Simulation summary

compound  symmetry  system  theory  result
hexagonal Hf6VSb2  P-62m, hexagonal  under an applied pressure of 1.5 GPa  MACE-MPA-0 (machine-learned potential)  volume per atom 21 Å^3/atom
tetragonal ZrTaAu8  P4/m, tetragonal  -  r²SCAN+SOC  electronic DOS in a window of about ±0.2 eV centered on the Fermi energy 0.530 states/eV per atom